Calculated properties

r²SCAN predicts that substitutional Cl at the O site in a-InGaZnO with In:Ga:Zn = 4:1:1 (O site, originally CN = 3 with r(O–In) = 2.11, 2.11, 2.11 Å) (remark: a learned potential made the glass; not checked against measurements; one site in one model; may include the glass's own relaxation; in a larger cell the conduction band may take its electrons) has a (-/+) charge transition level below the CBM of -0.95 eV.
DD-PBE0 predicts that interstitial O2 in an amorphous In–Ga–Zn oxide with atomic ratio In:Ga:Zn = 3:1:1 (site: beside a void, species at charge 0: triplet O2, metal bonds: In at 2.59 Å for one O, none for the other O) (remark: a learned potential made the glass; not checked against measurements, and a related check on crystals missed; one site in one model; includes a lasting rearrangement of the glass) has a (2-/0) charge transition level below the CBM of 0.69 eV, a (-/0) charge transition level below the CBM of 0.87 eV and a (2-/-) charge transition level below the CBM of 0.50 eV.
r²SCAN predicts that N on O's site in amorphous InGaZnO4 of low density (5.53 g/cm³) (at an O site originally bonded to Ga at 1.88 Å, Zn at 1.99 Å, Ga at 2.02 Å, In at 2.31 Å) (remark: a learned potential made the glass; not checked against measurements, and a related check on crystals missed; a single hole may be bound too weakly; one site in one model) has a (0/+) charge transition level below the CBM of 0.39 eV, a (-/0) charge transition level below the CBM of 0.98 eV, a (0/+) charge transition level above the VBM of 0.99 eV and a (-/0) charge transition level above the VBM of 0.41 eV.
HSE predicts that the N dopant at the O site of amorphous In-Zn-O with cation ratio In:Zn = 2:1 (in place of an O atom that was bonded to four In atoms at 2.07, 2.15, 2.23 and 2.52 Å) (remark: a learned potential made the glass; not checked against measurements, and a related check on crystals missed; the RPA puts such levels lower in energy; one site in one model) has a (-/+) charge transition level below the CBM of 0.17 eV.
HISS predicts that the N dopant at the O site of amorphous In-Ga-O with cation ratio In:Ga = 3:1 (O site originally coordinated by Ga (1.91 Å) and three In (2.20, 2.21 and 2.33 Å)) (remark: a learned potential made the glass; not checked against measurements, and a related check on crystals missed; one site in one model) has a (-/+) charge transition level below the CBM of 0.94 eV and a (-/+) charge transition level above the VBM of 2.27 eV.
HISS gives a-In2O3 with interstitial O (at a site where it rests at charge 0 as a peroxide ion, with O bonded to In at 2.24 Å, In at 2.37 Å, In at 2.47 Å, and O bonded to In at 2.28 Å, In at 2.29 Å, In at 2.31 Å) (remark: a learned potential made the glass; not checked against measurements, and a related check on crystals missed; one site in one model) a (2-/0) charge transition level below the CBM of 0.82 eV and a (2-/0) charge transition level above the VBM of 2.25 eV.
DD-PBE0 predicts that N on O's site in amorphous In-Ga-Zn oxide (In:Ga:Zn = 2:1:3) (at an O site originally bonded to Zn at 1.85 Å, Zn at 2.10 Å, In at 2.15 Å) (remark: a learned potential made the glass; not checked against measurements, and a related check on crystals missed; one site in one model) has a (-/+) charge transition level below the CBM of 0.84 eV and a (-/+) charge transition level above the VBM of 1.96 eV.
r2SCAN+rVV10 predicts that Ni adatom on free-standing monolayer h-BN (remark: the conduction band edge is a weakly bound state; such values missed their lab check) has a (0/+) charge transition level below the CBM of 4.26 eV and a (-/0) charge transition level below the CBM of 1.10 eV.
HISS gives Cl on O's site in amorphous Ga-Zn oxide (Ga:Zn = 5:1) (at an O site originally bonded to Ga at 1.83 Å, Ga at 1.84 Å, Ga at 1.92 Å) (remark: a learned potential made the glass; not checked against measurements; one site in one model; the ion has left its site, so it's more like an interstitial near a neutral vacancy) a (-/+) charge transition level below the CBM of 0.09 eV.
HSE06 (relaxed in HSE06) gives substitutional N at the O site in a-InGaZnO with In:Ga:Zn = 10:1:1 (where the host O atom was bonded to Zn at 2.09 Å and to In at 2.08, 2.11 and 2.52 Å) (remark: a learned potential made the glass; not checked against measurements, and a related check on crystals missed; the RPA puts such levels lower in energy; one site in one model; may include the glass's own relaxation) a (-/+) charge transition level below the CBM of 0.44 eV.
DD-PBE0 predicts that N on O's site in amorphous In-Ga oxide (In:Ga = 1:1) (at an O site originally bonded to Ga at 1.84 Å, Ga at 1.86 Å, In at 2.08 Å) (remark: a learned potential made the glass; not checked against measurements, and a related check on crystals missed; a single hole may be bound too weakly; one site in one model) has a (0/+) charge transition level below the CBM of 0.85 eV, a (-/0) charge transition level below the CBM of 0.82 eV, a (0/+) charge transition level above the VBM of 2.73 eV and a (-/0) charge transition level above the VBM of 2.76 eV.
DD-PBE0 predicts that V_O defect in amorphous In-Ga-Zn oxide, In/Ga/Zn = 1/1/2 (S6 (162-atom structural model)) (remark: a learned potential made the glass; not checked against measurements) has a (+2/0) charge transition level below the conduction band minimum, between the most stable site of each charge state of 0.39 eV.
HSE gives substitutional F at the O site in a-InGaZnO with In:Ga:Zn = 1:3:2 (O site, originally CN = 3 with r(O–Ga) = 1.85, 1.87, 1.89 Å) (remark: a learned potential made the glass; not checked against measurements; one site in one model; the ion has left its site, so it's more like an interstitial near a neutral vacancy) a (-/+) charge transition level below the CBM of 0.02 eV.
r²SCAN predicts that O interstitial in amorphous In-Ga-Zn-O (In:Ga:Zn = 2:1:2) (at a site where it rests at charge 0 as a peroxide ion, with O bonded to Zn at 2.10 Å, In at 2.20 Å, In at 2.21 Å, and O bonded to In at 2.28 Å, In at 2.41 Å, In at 2.51 Å) (remark: a learned potential made the glass; not checked against measurements, and a related check on crystals missed; a single hole may be bound too weakly; one site in one model) has a (-/0) charge transition level below the CBM of 0.63 eV, a (2-/-) charge transition level below the CBM of 0.86 eV, a (-/0) charge transition level above the VBM of 0.64 eV and a (2-/-) charge transition level above the VBM of 0.42 eV.
HSE06 (relaxed in HSE06) gives O vacancy in amorphous In–Ga–O with a cation ratio In:Ga of 2:1 (mean value over the sites) (remark: a learned potential made the glass; not checked against measurements; the RPA puts such levels lower in energy; leaves out sites that trap nothing, so probably too deep for the whole film; some of its traps are shallow in r2SCAN, and may ionise in a larger cell) a (0/2+) charge transition level below the CBM of -0.41 eV, a position of the +2/0 charge-state transition below the conduction band bottom, once each charge state has taken any downhill hop of -0.56 eV and a +2/0 transition level below the conduction band, with both charges kept at one site of -0.22 eV.
HSE06 (relaxed in HSE06) gives the N dopant at the O site of amorphous In-Zn-O with cation ratio In:Zn = 1:5 (O site, d(O–Zn) = 1.98, 2.01 Å and d(O–In) = 2.16, 2.23 Å in the pristine structure) (remark: a learned potential made the glass; not checked against measurements, and a related check on crystals missed; one site in one model) a (0/+) charge transition level below the CBM of 0.69 eV, a (-/0) charge transition level below the CBM of 0.77 eV, a (-/+) charge transition level above the VBM of 1.28 eV, a (0/+) charge transition level above the VBM of 1.33 eV and a (-/0) charge transition level above the VBM of 1.24 eV.